First-principles data

| Crystal | Space group | Method | Result | experiment |
|---|---|---|---|---|
| TiOsIrGa | F-43m | r2SCAN | density 14.68 g/cc; E$_{coh}$ 6.42 eV atom⁻¹ | - |
| LiCa$_{2}$AlGe$_{2}$ | Pmc2$_{1}$ | r2SCAN | density 3.38 g/cc; energy above the lowest-energy combination of other phases -67 meV per atom; E$_{coh}$ 3.51 eV atom⁻¹; N(E$_{F}$) 0.05 per eV per atom | - |
| KFeAs | P4/nmm | r2SCAN | volume per atom 23.0 Å³/atom | - |
| TiPd$_{2}$ | P6$_{4}$22 | PBE | E$_{f}$ -0.60 eV atom⁻¹ | - |
| Cd$_{3}$FeSe$_{4}$ | P-4m2 | r2SCAN | maximum local magnetic moment 3.37 μB; net magnetization 0.00 T | - |
| aluminium nitride | - | AFQMC on cohesion (with the RPA's size correction) | AFQMC cohesive energy 5.85 eV atom⁻¹; proportion of the cohesion energy arising from correlation effects 34 % | cohesive energy 5.835 eV per atom (wurtzite) |
| Cs$_{3}$Cr$_{4}$O$_{12}$ | R3 | r2SCAN+rVV10 | density 4.14 g/cc; energy above the lowest-energy combination of other phases 92 meV per atom; E$_{coh}$ 4.76 eV atom⁻¹ | - |
| K$_{3}$Hg$_{2}$Sc$_{3}$O$_{8}$ | P-1 | r2SCAN | E$_{f}$ -2.37 eV atom⁻¹ | - |